## gas-phase reaction Al(CH3CH(CH3)O)(CH3)2 + SiH3OSiOSiH3 → Al(Si(CH3)(OSiH3)2)(CH3CH(CH3)O)(CH3), second reactant: a molecular model of a twofold Si, which is a silylene; surface modeled: silica
ωB97M-V//ωB97X-D3(BJ) results
remark: not checked against measurements; the new group bends back onto the metal, which a surface may not allow
Gibbs energy of reaction at 200 °C and 1 bar: -26.0 kJ/mol
Gibbs energy of reaction at 300 °C and 1 bar: -5.7 kJ/mol
Gibbs energy of reaction at 400 °C and 1 bar: 14.4 kJ/mol